crystal & space group & case & method & remark & isotropic component of the tin-119 hyperfine tensor [MHz] & anisotropic part (A∥ − a)/2 of the ¹¹⁹Sn hyperfine interaction [MHz] \\
\hline
rutile SnO2 & P42/mnm & Ca on Sn's site, charge 0, spin 1, about C2v symmetry, nucleus: Sn with 6 O at 2.06 to 2.07 Å, 3.63 Å from the atom with the most spin, mean of 2 alike & PBEsol on HSE06 geometries & the isotropic part lacks core polarization & 15.8 & -0.20 \\